Formula, Symmetry, System, Method, Nearest Cl–Mo separation [Å], Nearest Cl–P separation [Å], Distance from Cl to the nearest ideal Mo lattice site (vacant) [Å]
MoP, "P-6m2, #187", "Cl at a vacancy trap on the Mo sublattice, 2 Mo and 6 P around the chlorine atom", DFT (r2SCAN), 2.37, 2.47, 1.18